DFT results

We ran SevenNet-l3i5 (machine-learned potential) on a neutral N vacancy (site 3 of 6) in TaNbN2 [Pm] (24-atom cell, from the pure elements) and found that its energy of formation is 3.7 eV.

When a neutral Cu vacancy in MgCu2ZrC2 [P4/mmm] (24-atom cell, from the pure elements) is calculated with PBE, the energy of formation is 1.7 eV.